SrOsO3(001) slab (space group C2/m, monoclinic), 12.3 Å film
functional: DFT-LDA
IP: 4.1 eV

NbCoGe(110) slab (space group F-43m, cubic), 14.0 Å film
functional: r²SCAN
IP: 4.3 eV